Calculated properties

We ran HSE06-D3(BJ)//r2SCAN+rVV10 on the etch step (*O)2SiF2 + H2S(g) → (*O)SiF2(SH) + *OH (H2S breaking the Si-O back bond; once the site has reacted with 1 HF) on amorphous SiO2 surface bearing 4.1 OH per square nanometer (at the Si that starts bonded to F at 1.57, F at 1.58, O at 1.60 and O at 1.61 Å, whose 1.61 Å bond breaks, 1.45 nm² cell) (remark: one patch of a glass that a learned potential made; one site of one small amorphous model; the surface is metastable, as it has a lower form) and found that its calculated gap of the thin slab with its surface states (before the step) is 7.42 eV, its highest occupied level of the slab (before the step, relative to vacuum) is -8.96 eV, its lowest unoccupied level of the slab (before the step, relative to vacuum) is -1.54 eV, its calculated gap of the thin slab with its surface states (at the transition state) is 6.17 eV and its calculated gap of the thin slab with its surface states (with the products adsorbed) is 6.68 eV.
We ran HSE06-D3(BJ)//r2SCAN+rVV10 on the etch step (*Si)2SiBr2 + HBr(g) → (*Si)SiBr3 + *SiH (HBr breaking the Si-Si back bond; once the site has reacted with 1 HBr) on Si(100)-(2×1):H with one H per dimer atom (1.18 nm² cell) (remark: its k-points omit Γ, so the gap may be too wide) and found that its calculated gap of the thin slab with its surface states (before the step) is 2.16 eV, its highest occupied level of the slab (before the step, relative to vacuum) is -5.67 eV, its lowest unoccupied level of the slab (before the step, relative to vacuum) is -3.51 eV, its calculated gap of the thin slab with its surface states (at the transition state) is 1.83 eV and its calculated gap of the thin slab with its surface states (with the products adsorbed) is 2.24 eV.